Crystal & Space group & System & Theory & Result \\
\hline
calcium lanthanum nitride (CaLaN4) & #5 & neutral H at an interstitial site (H_i), 24-atom cell & r2SCAN & largest atomic shift in the host crystal 0.171 Å \\
Sc3CF3 & R-3 & sheet, 1 layer & r²SCAN+D3(BJ) & cleavage energy E_cl 0.49 J m⁻² \\